DFT results

[rev-vdW-DF2] AcTe2S (Cmcm): net magnetization = 0.00 μB/atom
[r²SCAN] Cu3GaSe4Tl2 (#132): net magnetization = 0.00 μB/atom
[r²SCAN] Au2CaSi2Sr (#164): net magnetization = 0.09 μB/atom
[r²SCAN] MgGe3O6 (R-3): net magnetization = 0.00 μB/atom
[r2SCAN+rVV10] Cd3Hg (#166): net magnetization = 0.00 μB/atom
[r²SCAN] CrF6LiMn (#146): net magnetization = 0.22 μB/atom; vs experimental value: CrF6LiMn (phase not stated): saturation moment per atom = 0.456 μB (4.2 K)
[r²SCAN] AlAuCoTi (#216): net magnetization = 0.00 μB/atom
[r²SCAN] HfNiAl (P-62c): net magnetization = 0.00 μB/atom
[r2SCAN+D4] GeSeTe2Ti (#62): net magnetization = 0.00 μB/atom
[PBE] Bi3Br2IrSn (#12): net magnetization = 0.00 μB/atom
[r²SCAN] CoGa4 (#229): net magnetization = 0.21 μB/atom
[r²SCAN] PdRh2Zr6 (#140): net magnetization = 0.00 μB/atom
[r²SCAN] LaTaO4 (lanthanum tantalate) (#63): net magnetization = 0.00 μB/atom
[r2SCAN+rVV10] BiTeCl (P63mc): net magnetization = 0.00 μB/atom
[r²SCAN] LiO4ScTi (#5): net magnetization = 0.00 μB/atom
[r²SCAN] Ni3S2 (Cmcm): net magnetization = 0.00 μB/atom
[r²SCAN] BaV2OF6 (Cc): net magnetization = 0.40 μB/atom
[r²SCAN] Bi3PbTi6 (#160): net magnetization = 0.00 μB/atom
[r²SCAN] BeMnSc (#91): net magnetization = 0.00 μB/atom
[HSE06] Na2CdO2 (P21/c): net magnetization = 0.00 μB/atom
[r2SCAN+U] Cr3VO6 (R3): net magnetization = 0.10 μB/atom
[r2SCAN+U] Cs4F11Fe2Rb3 (#139) (remark: the magnetic order is undecided): net magnetization = 0.00 μB/atom
[r²SCAN] LuCoPb (P-62m): net magnetization = 0.16 μB/atom
[r2SCAN+rVV10] C2FeN2 (#162): net magnetization = 0.00 μB/atom